Computed values

Crystal  Symmetry  Theory  Mass density [g/cm3]  Energy relative to competing phases [meV/atom]  Cohesive energy of the solid [eV atom⁻¹]  DOS(EF) [per eV per atom]
LaCoGa6  P4/mmm  DFT (r2SCAN)  7.15  15  3.64  0.38